N-doped monoclinic ZrO2 (P21/c) with N on 3.12% of anion sites and charge-compensating vacancies on 1.56% of O sites, clamped to the polar phase's (111) plane at 0% biaxial strain, in its own lowest orientation, Zr32O61N2 cell by r2SCAN meta-GGA (remark: not checked against measurements; the monoclinic phase is strongly distorted) => total energy difference with respect to the Pca2_1 ferroelectric film 26.3 meV per formula unit
polar Pca2₁ phase of HfO2 with 6.25 cat.% Lu and compensating vacancies on 1.56% of O sites, clamped to the polar phase's (111) plane at +2% biaxial strain, in its own lowest orientation, one quasi-random Hf30Lu2O63 cell by GGA-PBEsol (remark: not checked against measurements) => total energy difference with respect to the Pca2_1 ferroelectric film 0.0 meV per formula unit
monoclinic Hf0.5Zr0.5O2, space group P21/c, doped with beryllium (3.12% of cation sites) and containing 1.56% compensating oxygen vacancies, clamped to the polar phase's (001) plane at 0% biaxial strain, in its own lowest orientation, one quasi-random Zr16Hf15BeO63 cell by GGA-PBEsol (remark: not checked against measurements) => total energy difference with respect to the Pca2_1 ferroelectric film -51.2 meV per formula unit
polar Pca2₁ phase of Hf0.5Zr0.5O2 with 3.12 cat.% Ba and compensating vacancies on 1.56% of O sites, clamped to the polar phase's (111) plane at +3% biaxial strain, in its own lowest orientation, one quasi-random Zr16Hf15BaO63 cell by DFT-LDA (remark: not checked against measurements) => total energy difference with respect to the Pca2_1 ferroelectric film 0.0 meV per formula unit
antipolar orthorhombic (Pbca) Hf0.5Zr0.5O2 with Sr on 6.25% of the cation sites and compensating vacancies on 3.12% of the O sites, clamped to the polar phase's (111) plane at 0% biaxial strain, in its own lowest orientation, one quasi-random Hf15Zr15Sr2O62 cell by DFT-LDA (remark: not checked against measurements) => total energy difference with respect to the Pca2_1 ferroelectric film -20.1 meV per formula unit
Y- and Nb-codoped o-HfO2 (Pca2₁), Y at 6.25% and Nb at 6.25% of the cation sublattice, clamped to the polar phase's (001) plane at +2% biaxial strain, in its own lowest orientation, one quasi-random Hf28Y2Nb2O64 cell by r2SCAN+rVV10 (remark: not checked against measurements) => total energy difference with respect to the Pca2_1 ferroelectric film -12.3 meV per formula unit
polar Pca2₁ phase of ZrO2 with 6.25 cat.% Ga and compensating vacancies on 1.56% of O sites, clamped to the polar phase's (111) plane at -1% biaxial strain, in its own lowest orientation, one quasi-random Zr30Ga2O63 cell by r2SCAN meta-GGA (remark: not checked against measurements; the polar phase is strongly distorted; the best-oriented polar phase is strongly distorted) => total energy difference with respect to the Pca2_1 ferroelectric film 0.0 meV per formula unit
Be-doped, O-deficient tetragonal ZrO2 (P42/nmc) with Be on 3.12% of cation sites and compensating vacancies on 1.56% of O sites, clamped to the polar phase's (001) plane at +2% biaxial strain, in its own lowest orientation, one quasi-random Zr31BeO63 cell by DFT-LDA (remark: the same calculation in r2SCAN+rVV10 missed its lab check; the tetragonal cell is distorted, and is tetragonal only on average) => total energy difference with respect to the Pca2_1 ferroelectric film 3.5 meV per formula unit
P21/c Hf0.5Zr0.5O2, clamped to the polar phase's (011) plane at -2% biaxial strain, in its own lowest orientation, one quasi-random Hf16Zr16O64 cell by GGA-PBEsol (remark: not checked against measurements) => total energy difference with respect to the Pca2_1 ferroelectric film -46.4 meV per formula unit
monoclinic (P21/c) HfO2 with Y on 6.25% of the cation sites and compensating vacancies on 1.56% of the O sites, clamped to the polar phase's (001) plane at -3% biaxial strain, in its own lowest orientation, one quasi-random Hf30Y2O63 cell by GGA-PBEsol (remark: not checked against measurements) => total energy difference with respect to the Pca2_1 ferroelectric film -36.8 meV per formula unit
tetragonal (P42/nmc) Hf0.5Zr0.5O2 with Sc on 12.5% of the cation sites and compensating vacancies on 3.12% of the O sites, clamped to the polar phase's (111) plane at +2% biaxial strain, in its own lowest orientation, one quasi-random Hf14Zr14Sc4O62 cell by HSE06 on r2SCAN+rVV10 geometries (remark: the same calculation in r2SCAN+rVV10 missed its lab check; the polar phase is strongly distorted; the tetragonal cell is distorted, and is tetragonal only on average) => total energy difference with respect to the Pca2_1 ferroelectric film -13.4 meV per formula unit
nitrogen-doped t-Hf0.5Zr0.5O2 (P42/nmc), anion-site dopant fraction 3.12%, compensating oxygen-vacancy fraction 1.56% of O sites, clamped to the polar phase's (111) plane at 0% biaxial strain, in its own lowest orientation, one quasi-random Hf16Zr16O61N2 cell by DFT-LDA (remark: the same calculation in r2SCAN+rVV10 missed its lab check) => total energy difference with respect to the Pca2_1 ferroelectric film 16.2 meV per formula unit
ZrO2 in the polar orthorhombic phase (space group Pca2_1, No. 29) with uncompensated V_O on 3.12% of O sites, clamped to the polar phase's (111) plane at 0% biaxial strain, in its own lowest orientation, Zr32O62 cell by GGA-PBEsol (remark: not checked against measurements) => total energy difference with respect to the Pca2_1 ferroelectric film 0.0 meV per formula unit
polar Pca2₁ phase of HfO2 with 12.5 cat.% Al and compensating vacancies on 3.12% of O sites, clamped to the polar phase's (111) plane at -2% biaxial strain, in its own lowest orientation, one quasi-random Hf28Al4O62 cell by HSE06 on r2SCAN+rVV10 geometries (remark: not checked against measurements; a more distorted form of the stress-free polar phase is lower) => total energy difference with respect to the Pca2_1 ferroelectric film 0.0 meV per formula unit
monoclinic HfO2, space group P21/c, doped with erbium (6.25% of cation sites) and containing 1.56% compensating oxygen vacancies, clamped to the polar phase's (001) plane at 0% biaxial strain, in its own lowest orientation, one quasi-random Hf30Er2O63 cell by DFT-LDA (remark: not checked against measurements) => total energy difference with respect to the Pca2_1 ferroelectric film -31.4 meV per formula unit
Lu-doped, O-deficient tetragonal ZrO2 (P42/nmc) with Lu on 6.25% of cation sites and compensating vacancies on 1.56% of O sites, clamped to the polar phase's (001) plane at 0% biaxial strain, in its own lowest orientation, one quasi-random Zr30Lu2O63 cell by DFT-LDA (remark: the same calculation in r2SCAN+rVV10 missed its lab check) => total energy difference with respect to the Pca2_1 ferroelectric film 0.7 meV per formula unit
Ti:HfO2 in the non-polar Pbcn phase, 6.25% Ti on cation sites, clamped to the polar phase's (001) plane at +1% biaxial strain, in its own lowest orientation, one quasi-random Hf30Ti2O64 cell by r2SCAN+rVV10 (remark: not checked against measurements) => total energy difference with respect to the Pca2_1 ferroelectric film 88.6 meV per formula unit
ZrO2 with the tetragonal P42/nmc structure, clamped to the polar phase's (011) plane at -3% biaxial strain, in its own lowest orientation by DFT-LDA (remark: the same calculation in r2SCAN+rVV10 missed its lab check) => total energy difference with respect to the Pca2_1 ferroelectric film -33.8 meV per formula unit
Sn-substituted Hf0.5Zr0.5O2 (monoclinic, P21/c) with a Sn cation fraction of 6.25%, clamped to the polar phase's (111) plane at 0% biaxial strain, in its own lowest orientation, one quasi-random Hf15Zr15Sn2O64 cell by r2SCAN+rVV10 (remark: not checked against measurements; the monoclinic phase is strongly distorted) => total energy difference with respect to the Pca2_1 ferroelectric film 32.7 meV per formula unit
Gd-doped, O-deficient tetragonal HfO2 (P42/nmc) with Gd on 12.5% of cation sites and compensating vacancies on 3.12% of O sites, clamped to the polar phase's (001) plane at -2% biaxial strain, in its own lowest orientation, one quasi-random Hf28Gd4O62 cell by r2SCAN+rVV10 (remark: this method missed its lab check; the tetragonal cell is distorted, and is tetragonal only on average) => total energy difference with respect to the Pca2_1 ferroelectric film -18.0 meV per formula unit
La-doped, O-deficient tetragonal HfO2 (P42/nmc) with La on 6.25% of cation sites and compensating vacancies on 1.56% of O sites, clamped to the polar phase's (111) plane at -3% biaxial strain, in its own lowest orientation, one quasi-random Hf30La2O63 cell by GGA-PBEsol (remark: the same calculation in r2SCAN+rVV10 missed its lab check; the tetragonal cell is distorted, and is tetragonal only on average) => total energy difference with respect to the Pca2_1 ferroelectric film -12.1 meV per formula unit